First-principles data

DFT-r2SCAN gives slip by [0001] on (10-10) in GaAs [P63mc] (between atomic planes 2.31 Å apart) (remark: not checked against measurements; the true top may lie between two points) an unstable SFE with out-of-plane relaxation only of 1477 mJ/m², a fraction of the full slip at which the generalized stacking fault energy peaks, relaxed only along the normal of 0.25 and an ideal shear strength (atoms relaxed only normal to the slip plane) of 12.79 GPa.
optB88-vdW//r2SCAN+rVV10 predicts that the reaction Hf(NMe2)4 → C8H23HfN4* + H* (by C-H scission, with the H going to the surface's N; Hf(NMe2)4 = tetrakis(dimethylamido)hafnium) on pristine (100) surface of TiN (surface cell area 1.16 nm²) (remark: not checked against measurements) has a ΔE_r for forming the adsorbed products from the non-interacting reactants of -1.60 eV.
RPBE on rescaled r2SCAN geometries gives the interstitial O-O pair in Co [Fm3̄m] (supercell size: 108 sites) (remark: not checked against measurements; only an order of magnitude, with no vibrational entropy) a log₁₀ K_eq for the pairing reaction X + Y ⇌ XY at 100 °C (dilute limit, concentrations normalized per host atom) of 3.7 and a log₁₀ K_eq for the pairing reaction X + Y ⇌ XY at 400 °C (dilute limit, concentrations normalized per host atom) of 2.4.
PBE0-D3(BJ)//ωB97X-D3(BJ) predicts that the gas-phase addition MoO2Cl2 + SiH4 → Mo(SiH3O)(OH)Cl2 (remark: not checked against measurements) has a 298 K reaction enthalpy of -73.7 kJ/mol.
a collision-limit estimate on ωB97M(2)//PBE0-D3(BJ) with Lindemann falloff gives the gas-phase reaction Al(N(CH3)2)Br2 → Al(N(CH3)2)Br + Br (remark: not checked against measurements) a log₁₀ k_ub (s⁻¹), upper bound at T = 300 °C and p(N₂) = 100 Pa of -21.5.
r2SCAN on r2SCAN+rVV10 geometries predicts that a free-standing (101) slab of polar orthorhombic (Pca21) HfO₂ with 8 cation layers (polar axis: c, adsorbed NH₃: 1 per face, cell area: 36 Å²) (remark: not checked against measurements) has a ΔE_bulk of the parent phase relative to the m-phase (P21/c) of 61.7 meV per cation.
DFT-r2SCAN predicts that Ru at the Σ19 symmetric tilt GB with boundary plane (116) and tilt axis [11̄0] in bcc Mo (occupying Mo lattice sites, 3.27 solutes per nm²) has a shortest Ru–Mo interatomic distance of 2.52 angstrom, a Ru solute Bader net charge of -1.03 e and a solute-induced expansion normal to the boundary (relative to the clean boundary) of -0.13 angstrom.
ωB97M-V//ωB97X-D3(BJ) predicts that the gas-phase dissociation SiMeCl3⁻ → SiMeCl2⁻ + Cl (remark: not checked against measurements) has an E_diss at 0 K of 2.82 eV.
optB86b-vdW on r2SCAN geometries predicts that Mnᵢ in NiSi [Pnma] (remark: not checked against measurements; it pushes an atom of Ni off its site) has an impurity formation energy of Mn with μ_Mn = E_bulk(Mn) of 1.06 eV.
LAK ΔSCF on r2SCAN geometries gives an O atom (of a hydroxyl; neighbours Ga at 1.89 Å (which has 4 O), In at 2.25 Å (6 O); H at 0.987 Å; 0.99 Å from the defect) at interstitial H (charge -1; as a hydroxyl; nearest metals Ga at 2.5 Å, Ga at 2.7 Å, In at 2.8 Å, Ga at 3.2 Å and Zn at 3.2 Å) in amorphous InGaZnO₄ (a-InGaZnO₄) (remark: a learned potential made the glass; it may ionize in a larger cell; metals trap two of the electrons, and in HSE06 such forms are almost never as stable as charge +1; includes a lasting rearrangement of the glass; without the cell's charged background, about 0.2 eV higher per unit of positive charge) an O 1s XPS binding energy shift vs. the mean over O atoms in the defect-free film of 1.32 eV.
DFT-r2SCAN gives an interstitial O2 molecule in amorphous In2O3 (at a site beside a void where it rests at charge 0 as a triplet O2 molecule, with O bonded to In at 2.50 Å, and O bonded to no metal, Fermi level at the conduction band minimum, against O2 gas) (remark: a learned potential made the glass; not checked against measurements, and a related check on crystals missed; without dispersion; one site in one model; in a larger cell the conduction band may take its electrons; includes a lasting rearrangement of the glass) a formation energy of the defect in the -2 charge state of 0.13 eV.
DFT-r2SCAN gives N on O's site in amorphous Ga-Zn oxide (Ga:Zn = 1:2) (charge 0, with N bonded to Ga at 1.88 Å, Ga at 1.90 Å, Zn at 2.00 Å, Zn at 2.41 Å) (remark: a learned potential made the glass) a q_Bader of that N of -1.22 e.
optB88-vdW//r2SCAN+rVV10 gives the reaction [C5H7O2]* + Mo(NMe2)4 → NMe2* + [C5H7O2]Mo(NMe2)3 (Mo(NMe2)4 = tetrakis(dimethylamido)molybdenum) at a full inhibitor layer of acetylacetone (enol) (bound by Hacac + NH2* → C5H7O2* + NH3; 3.4 per nm²) on a-Si₃N₄ surface bearing 4.3 NH₂ groups and 4.3 NH groups per nm² (surface cell area 1.16 nm²) (remark: not checked against measurements; from a constrained structure, not a true saddle; its edge-sharing tetrahedra may be unusually reactive; one patch of a glass that a learned potential made; the slab has a lower form) an E_TS − E(separated reactants) of 4.34 eV and a surface reaction barrier starting from the adsorbed state of 5.49 eV.
rev-vdW-DF2 gives CH₃CH* → CH₂CH* + H* on the Si-terminated Mo₃Si(110) surface (remark: not checked against measurements) a surface reaction energy ΔE, each adsorbate in its own cell of 0.22 eV.
a collision-limit estimate on ωB97M-V//PBE0-D3(BJ) predicts that the gas-phase reaction HfCp2(OiPr)2 → HfCp2(OiPr) + OiPr (remark: not checked against measurements) has a log10 of the upper limit to the high-pressure-limit rate constant (s⁻¹) at 200 °C of -26.8, a log10 of the upper limit to the high-pressure-limit rate constant (s⁻¹) at 300 °C of -18.5 and a log10 of the upper limit to the high-pressure-limit rate constant (s⁻¹) at 400 °C of -12.7.
transition-state theory on optB88-vdW//r2SCAN+rVV10 predicts that the reaction Ru(PhEt)(Et-chd·H)* + H2 → RuH(PhEt)(Et-chd·H)* + H* (with that H on an atom that held the fragment) on amorphous SiO₂ surface with OH groups at a density of 4.1 nm⁻², following the adsorption step Ru(PhEt)(Et-chd) + O-H* → O-Ru(PhEt)(Et-chd·H)* (A = 1.45 nm², P = 10 Pa) (remark: not checked against measurements; a by-product's leaving isn't counted; a lower path may exist; a product has no bond to the surface, and might desorb; one patch of a glass that a learned potential made; other bonds change too; the precursor's own reaction is doubtful; the product can fall back, so it assumes a further step that takes 1 s; the saddle may be that of another motion; the slab has a lower form; with estimated vibrations) has a log10 of the net rate per site in s⁻¹ at 150 °C, ignoring competing reactions of -7.3, a log10 of the net rate per site in s⁻¹ at 250 °C, ignoring competing reactions of -7.8, a log10 of the net rate per site in s⁻¹ at 350 °C, ignoring competing reactions of -8.1 and a log10 of the net rate per site in s⁻¹ at 450 °C, ignoring competing reactions of -8.4.
PBEsol ΔSCF on r2SCAN+rVV10 geometries predicts that an Al atom (bonded to 2 C and Cl, and to O of the surface) of intact adsorbed AlMe2Cl on Ru(0001), with a quarter layer of O in hcp hollows (2×2) (coverage 0.99 per nm²) (remark: not checked against measurements) has a ΔBE(Al 2p3/2) vs. Al bonded to 2 C and Cl in AlMe2Cl(g) (adsorbate-free surface work function added) of -2.30 eV.
DFT-PBEsol gives the Σ35 (513)[11-2] symmetric tilt grain boundary in fcc Cu (remark: the same calculation in r2SCAN missed its lab check) a grain boundary energy of 0.828 J/m2.
BEEF-vdW on rev-vdW-DF2 geometries predicts that an ordered monolayer of the amine C12H27N (R-NH2 → RNH2*, R = dodecyl) on pristine (1̄11) facet of monoclinic-phase ZrO₂ (molecular coverage 2.25 nm⁻², 1 per periodic cell) (remark: this kind of calculation missed its lab check; such changes were mostly too negative) has a vacuum level shift ΔE_vac on coating, excluding band bending of -1.32 eV.
DFT-HSE06 gives self-trapped holes (peroxide, charge state +2) in amorphous Ga-Zn-O (Ga:Zn = 5:1) (on atoms within a few Å of an O site at the top of the valence band, originally bonded to Ga at 1.75 Å, Ga at 1.79 Å, Fermi level at the conduction band minimum, against the perfect film) (remark: a learned potential made the glass; not checked against measurements, and a related check on crystals missed; one site in one model) a formation energy of the defect in the +2 charge state of 4.91 eV.
DFT-r2SCAN predicts that an O atom (bonded to 2 In, 1 Ga and 1 Zn at 1.86 to 2.23 Å) in amorphous indium gallium zinc oxide with an atomic ratio of In:Ga:Zn = 1:1:2 (no defects, quench #2) (remark: such values missed their lab check; a learned potential made the glass) has an oxygen-17 quadrupolar coupling C_Q of 2.84 MHz and a η_Q of 0.83.
a collision-limit estimate on r2SCAN-D4//PBE0-D3(BJ) with Lindemann falloff predicts that the gas-phase reaction SiClI3 → SiClI2 + I (remark: not checked against measurements) has a log₁₀ k_ub (s⁻¹), upper bound at T = 300 °C and p(N₂) = 100 Pa of -8.4.
DFT-r2SCAN predicts that Cl solute at the CSL-matched Cu(111)‖Ti(0001) interface (Γ = 1/0.66 atoms/nm², 4:3 interface supercell, twisted by 30°, Ti lattice strained -0.6% and -0.6%) (remark: not checked against measurements; an idealized interface, with no sites tried inside the Ti; a lower, rearranged form isn't counted; the conductor would break within itself first) has a solute segregation energy from a bulk Cu substitutional site to the Ti fracture surface (negative = favourable) of -5.42 eV.
r2SCAN on PBEsol geometries predicts that substitutional P on the Al site at the 1/2⟨110⟩ 60° dislocation in Al [Fm3̄m] (slip vector 1/2⟨110⟩ on (111), line sense along ⟨110⟩, one defect per 8.5 Å of dislocation length) (remark: this method missed its lab check) has an E_b to the dislocation, positive if attractive of 0.41 eV.
r2SCAN molecular dynamics gives one impact of a neutral 5 eV Cl atom on bare Si(100)-p(2×2) surface with asymmetric dimers (at normal incidence, aiming point 0.1 Å from the highest Si atom, line of incidence 0.10 Å from surface Si and 1.82 Å from Si at a depth of 1.4 Å, substrate at 0 K, depths relative to the highest substrate atom, positive into the substrate) (remark: one trajectory, not a mean) a projectile–nearest-atom separation at 1.3 fs of 3.79 angstrom, a projectile–nearest-atom separation at 12.4 fs of 3.15 angstrom, a projectile–nearest-atom separation at 22.8 fs of 2.50 angstrom, a projectile–nearest-atom separation at 32.3 fs of 1.83 angstrom, a projectile–nearest-atom separation at 38.6 fs of 1.60 angstrom and a projectile–nearest-atom separation at 67.6 fs of 3.15 angstrom.
DFT-HSE06 gives C on Al's site next to interstitial H in alpha-Al2O3 [R-3c] (charge -1, spin 1/2, about C1 symmetry, nucleus: O with 1 C at 1.40 Å and 3 Al at 1.83 to 2.20 Å, 1.4 Å from the atom with the most spin) (remark: this charge is never the stable one) an integrated p spin density inside the atomic PAW sphere of 0.050 electrons.
rev-vdW-DF2 gives Al(CH₃)(ads) on RuAl(100) with Al termination (remark: this method missed its lab check) an E_form (ref. Al(s), CH₄(g), H₂(g)) of 1.08 eV.
HSE06 on r2SCAN geometries predicts that an O atom (bonded to 1 In, 1 Ga and 2 Zn; 3.15 Å from the defect) at an O vacancy holding one H (charge -1; as H on metal; the missing O was bonded to 1 In, 1 Ga and 2 Zn; nearest metals Zn at 1.9 Å, Ga at 1.9 Å, Zn at 2.4 Å, In at 3.2 Å and Ga at 3.4 Å) in amorphous indium gallium zinc oxide with an atomic ratio of In:Ga:Zn = 3:1:2 (remark: such values missed their lab check; a learned potential made the glass; it may ionize in a larger cell; metals trap two of the electrons, and in HSE06 such forms are almost never as stable as charge +1) has an oxygen-17 quadrupolar coupling C_Q of -2.55 MHz.
rev-vdW-DF2 with HSE06 band edges predicts that interstitial Li in alpha-TeO2 [P41212] (with the pure elements as reservoirs) (remark: a lower state may be missing; not checked against measurements) has an E_form (E_F at midgap) of -2.04 eV and a q minimizing the formation energy E_f(q) at E_F = E_g/2 above the VBM of 1 e.
r2SCAN-D4//ωB97X-D3(BJ) gives the gas-phase dissociation As(NMe2)2 → As(NMe2) + NMe2 (remark: not checked against measurements; a ground state's spin is unsure) an energy required to break the bond at T = 0 K of 2.17 eV.
ωB97X-D3(BJ) predicts that gaseous TiClBr3⁺ (doublet, cation of: tribromochlorotitanium) has a zero-point energy of 0.125 eV, a lowest normal-mode frequency (harmonic) of 57 1/cm and a highest harmonic frequency of 564 1/cm.
ωB97M-V/SMD//B3LYP-D4 gives Si-Ge bond breaking by F⁻(aq) in SiGe modeled as a SiH₂(OH)-Ge(SiH₃)₃ cluster (3 extra explicit H2O, [etchant] = 1 M, associative pathway) (remark: this method missed its lab check) a Gibbs free energy change from the separated reactants to the product complex at 25 °C of -36.7 kJ/mol.